{"formula": "U2CoC2H", "sg": "Immm", "xc": "DFT-r2SCAN", "states at Fermi level with spin-orbit coupling [per eV per atom]": 0.97}
{"formula": "intermetallic SrCaGaSn", "sg": "Amm2", "xc": "DFT-r2SCAN", "states at Fermi level with spin-orbit coupling [per eV per atom]": 0.29}
{"formula": "intermetallic LaPdPt", "sg": "Cmcm", "xc": "DFT-r2SCAN", "states at Fermi level with spin-orbit coupling [per eV per atom]": 0.31}
{"formula": "Y2Ir2Ga", "sg": "C2/c", "xc": "DFT-r2SCAN", "states at Fermi level with spin-orbit coupling [per eV per atom]": 0.63}
{"formula": "Y3RhPd2InSn2", "sg": "Amm2", "xc": "DFT-r2SCAN", "states at Fermi level with spin-orbit coupling [per eV per atom]": 0.48}
{"formula": "intermetallic TiCoNiPt", "sg": "Pmmm", "xc": "DFT-r2SCAN", "states at Fermi level with spin-orbit coupling [per eV per atom]": 0.30, "cohesive energy with spin-orbit coupling [eV/atom]": 5.32}
{"formula": "intermetallic Rh2Pt6In", "sg": "P4_2/mnm", "xc": "DFT-r2SCAN", "states at Fermi level with spin-orbit coupling [per eV per atom]": 1.03}
{"formula": "intermetallic VPt8Zn2", "sg": "C2/m", "xc": "DFT-r2SCAN", "states at Fermi level with spin-orbit coupling [per eV per atom]": 0.79, "cohesive energy with spin-orbit coupling [eV/atom]": 4.82}